| Formula | Space group | System | Functional | avg. distance from Hf to its 14 NNs [Å] |
|---|---|---|---|---|
| Hf2Ta2WRu | Pmm2 | 2 + 2 superlattice | r²SCAN | 3.061 |